Calculated properties

Q: What does r²SCAN give for ReAu3AlSi (P21/m)?
A: The average volume per atom is 15.8 A^3/atom.